Calculated properties

According to MACE-MPA-0 (machine-learned potential), a neutral Li antisite on the Hg site in tetragonal Br4HgLi2 (space group I-42m, #121) (35-atom simulation cell, with respect to the elemental phases) has a defect formation enthalpy ΔHf of -1.6 eV. At the BEEF-vdW level, a neutral Ga vacancy defect (site 1 of 2) in tetragonal Ga3Mg (space group I4/mmm, #139) (36-atom host supercell, Mg-rich regime) (remark: doubtful: it includes the strain energy of another functional's geometry) shows a defect formation enthalpy ΔHf of 0.1 eV. At the GGA-PBEsol level, a neutral Na vacancy (11-fold site) in Na4BaAs2 (space group R-3m) (28-atom cell, from the pure elements) shows a defect formation enthalpy ΔHf of 0.9 eV. According to HSE, a neutral N interstitial in MgZrGa2 (space group P4/mmm) (32-atom cell, from the pure elements) (remark: doubtful: it includes the strain energy of another functional's geometry) has a defect formation enthalpy ΔHf of 0.0 eV. According to HSE, a neutral Zr-on-In antisite (next to 6 In, 4 Ti and 2 Zr) in ZrTi2In5 (space group I4/mmm) (32-atom cell, from the pure elements) (remark: doubtful: it includes the strain energy of another functional's geometry) has a defect formation enthalpy ΔHf of 0.6 eV. At the PET-OMat-S (machine-learned potential) level, a neutral Fe antisite on the Ni site (next to 4 Fe and 8 Ni) in tetragonal CrFe2Ni5 (space group I4/mmm, #139) (32-atom simulation cell, with respect to the elemental phases) shows a defect formation enthalpy ΔHf of 0.0 eV. According to HSE, the neutral As self-interstitial in monoclinic As3Ga4P (space group Pm, #6) (32-atom simulation cell, with respect to the elemental phases) (remark: doubtful: it includes the strain energy of another functional's geometry) has a defect formation enthalpy ΔHf of 4.7 eV. At the optPBE-vdW level, a neutral Cs vacancy defect in orthorhombic AgCsF3 (space group Cmmm, #65) (30-atom simulation cell, with respect to the elemental phases) (remark: doubtful: it includes the strain energy of another functional's geometry) shows a defect formation enthalpy ΔHf of 5.4 eV. According to HSE, a neutral Co vacancy defect (next to 4 Al, 4 Co, 3 Ni and 1 Pt) in monoclinic Al3Co6Ni2Pt (space group C2/m, #12) (24-atom simulation cell, with respect to the elemental phases) (remark: doubtful: it includes the strain energy of another functional's geometry) has a defect formation enthalpy ΔHf of 0.0 eV. According to PET-OMat-S+D3(BJ) (machine-learned potential), a neutral H interstitial defect in orthorhombic CuGeIrS4 (space group Imma, #74) (28-atom simulation cell, with respect to the elemental phases) has a defect formation enthalpy ΔHf of 0.8 eV. According to LDA, a neutral O vacancy (next to 1 Cu and 2 Ir) in IrCuO4 (space group I41md) (24-atom cell, from the pure elements) (remark: doubtful: it includes the strain energy of another functional's geometry) has a defect formation enthalpy ΔHf of 3.8 eV. At the GGA-PBEsol level, a neutral S vacancy defect (next to 4 Zn) in hexagonal CdS2SeZn2 (space group P63mc, #186) (48-atom simulation cell, with respect to the elemental phases) shows a defect formation enthalpy ΔHf of 3.6 eV. According to GGA-PBEsol, a neutral Cu-on-P antisite in AgCu5P (space group P4/mmm) (28-atom cell, from the pure elements) has a defect formation enthalpy ΔHf of 1.5 eV. At the GGA-PBEsol level, a neutral Nb antisite on the Hg site in trigonal F6Hg2Nb (space group P-31m, #162) (27-atom simulation cell, with respect to the elemental phases) (remark: doubtful: the cell isn't fully relaxed) shows a defect formation enthalpy ΔHf of 2.7 eV. At the SCAN level, a neutral Bi antisite on the S site (site 2 of 3) in monoclinic AsBi3S3 (space group P21/m, #11) (28-atom simulation cell, with respect to the elemental phases) (remark: doubtful: it includes the strain energy of another functional's geometry) shows a defect formation enthalpy ΔHf of 1.6 eV. At the MACE-MPA-0 (machine-learned potential) level, a neutral Fe antisite on the Be site (12-fold site) in tetragonal Be12Fe (space group I4/mmm, #139) (52-atom host supercell, Be-rich regime) shows a defect formation enthalpy ΔHf of 1.0 eV. At the MACE-MPA-0 (machine-learned potential) level, a neutral K vacancy defect in rhombohedral HInK (space group R-3m, #166) (24-atom simulation cell, with respect to the elemental phases) shows a defect formation enthalpy ΔHf of 0.7 eV. According to r²SCAN, a neutral O vacancy defect (next to 1 Hf) in orthorhombic HfLa4O10Zr (space group Amm2, #38) (48-atom simulation cell, with respect to the elemental phases) has a defect formation enthalpy ΔHf of 6.8 eV. At the GGA-PBEsol level, a neutral Ir vacancy in Y2IrNiAl (space group Imm2) (30-atom cell, from the pure elements) shows a defect formation enthalpy ΔHf of 2.5 eV. At the GGA-PBEsol level, a neutral Ar interstitial in Sr2ZnAsBi (space group P21/m) (30-atom cell, from the pure elements) (remark: doubtful: it relaxed to a cell whose proportions differ from the given one's by over 8%) shows a defect formation enthalpy ΔHf of 1.8 eV. At the LDA level, the neutral Sb self-interstitial in hexagonal Sb3Zr5 (space group P63/mcm, #193) (48-atom host supercell, Sb-rich regime) (remark: doubtful: it includes the strain energy of another functional's geometry) shows a defect formation enthalpy ΔHf of -2.4 eV. At the HSE level, a neutral Sc vacancy defect (14-fold site) in tetragonal Ag2RuSc3 (space group P4/mmm, #123) (24-atom simulation cell, with respect to the elemental phases) (remark: doubtful: it includes the strain energy of another functional's geometry) shows a defect formation enthalpy ΔHf of 1.9 eV. At the WC level, the neutral N self-interstitial in rhombohedral Ga6InN7 (space group R3, #146) (28-atom simulation cell, with respect to the elemental phases) (remark: doubtful: it includes the strain energy of another functional's geometry) shows a defect formation enthalpy ΔHf of 4.7 eV. According to LDA, a neutral Ca vacancy defect in hexagonal CaLaMg6 (space group P-6m2, #187) (48-atom simulation cell, with respect to the elemental phases) (remark: doubtful: it includes the strain energy of another functional's geometry) has a defect formation enthalpy ΔHf of 1.6 eV. According to HSE, a neutral Au vacancy defect (14-fold site) in rhombohedral Au3InSc4 (space group R-3m, #166) (32-atom simulation cell, with respect to the elemental phases) (remark: doubtful: it includes the strain energy of another functional's geometry) has a defect formation enthalpy ΔHf of 2.3 eV. According to PET-OMAD-S (machine-learned potential), a neutral In antisite on the Mg site in rhombohedral InMg3Rh3 (space group R-3m, #166) (28-atom simulation cell, with respect to the elemental phases) has a defect formation enthalpy ΔHf of -0.2 eV. According to GGA-PBEsol, a neutral Al vacancy defect in tetragonal AlGe2Ni9 (space group P4/mmm, #123) (48-atom simulation cell, with respect to the elemental phases) has a defect formation enthalpy ΔHf of 4.1 eV. At the SevenNet-l3i5 (machine-learned potential) level, a neutral Ge vacancy in Sr3PtGa3Ge2 (space group P31m) (27-atom cell, from the pure elements) shows a defect formation enthalpy ΔHf of 0.4 eV. At the r²SCAN level, a neutral Hf-on-Zr antisite in HfZr2TiO8 (space group C2/m) (36-atom cell, from the pure elements) (remark: doubtful: two programs disagree under PBEsol) shows a defect formation enthalpy ΔHf of -0.3 eV. At the PET-OMat-S (machine-learned potential) level, a neutral Pd antisite on the Al site in tetragonal AlIn3Pd4 (space group P4/mmm, #123) (32-atom simulation cell, with respect to the elemental phases) shows a defect formation enthalpy ΔHf of 1.0 eV. According to HSE, a neutral Li interstitial defect in monoclinic InIrO4 (space group P21/c, #14) (24-atom simulation cell, with respect to the elemental phases) (remark: doubtful: it includes the strain energy of another functional's geometry) has a defect formation enthalpy ΔHf of -2.5 eV. According to r²SCAN, a neutral Ga antisite on the N site (next to 2 Al and 2 Ga) in tetragonal Al2GaN3 (space group I-4m2, #119) (54-atom simulation cell, with respect to the elemental phases) has a defect formation enthalpy ΔHf of 9.4 eV.